Simulation summary

- K4NiFe2O6 (C2/m): PBE+U lattice constant a 9.140 Å, lattice constant b 6.226 Å, lattice constant c 8.013 Å, β of the conventional cell 90.80 °
- CrTi3ZrN5 (I4mm): PBEsol lattice constant a 3.032 Å, lattice constant c 21.24 Å, density 6.069 g/cm³, mean distance to the nearest neighbour 2.056 Å, shortest distance from Ti to its first shell of neighbours 2.001 Å, longest distance from Ti to its first shell of neighbours 2.266 Å
- GaAlAs2 (P3m1): PBEsol lattice constant a 4.001 Å, lattice constant c 6.585 Å, density 4.485 g/cm³, mean distance to the nearest neighbour 2.454 Å
- Sr6N2BiSb (Fm-3m): PBE lattice constant a 10.47 Å, density 5.115 g/cm³, mean distance to the nearest neighbour 2.835 Å
- Sc5In2N7 (I4/mmm), [001] axis strained uniaxially by -0.75%: PBE lattice constant a 3.235 Å, lattice constant c 31.99 Å, density 5.481 g/cm³, mean distance to the nearest neighbour 2.248 Å, shortest distance from In to its first shell of neighbours 2.287 Å, longest distance from In to its first shell of neighbours 2.353 Å
- BaCaAl7Ga (P2), (010) biaxial strain, ε = -1%: PBE lattice constant a 6.262 Å, lattice constant b 6.406 Å, lattice constant c 6.365 Å, density 3.246 g/cm³, mean distance to the nearest neighbour 2.786 Å, shortest distance from Ca to its first shell of neighbours 3.368 Å
- rock-salt ScS (Fm-3m): PBEsol lattice constant a 5.153 Å, density 3.740 g/cm³, mean distance to the nearest neighbour 2.576 Å, shortest distance from S to its first shell of neighbours 2.576 Å, longest distance from S to its first shell of neighbours 2.576 Å [measured: a = 5.192 Å (NaCl type), density = 3.66 g/cm³ (x-ray)]
- KBaTi2O6 (P4/mmm), (001) biaxial strain, ε = +2.4%: LDA lattice constant a 4.005 Å, lattice constant c 7.750 Å, density 4.917 g/cm³, mean distance to the nearest neighbour 2.123 Å, shortest distance from K to its first shell of neighbours 2.796 Å, longest distance from K to its first shell of neighbours 2.832 Å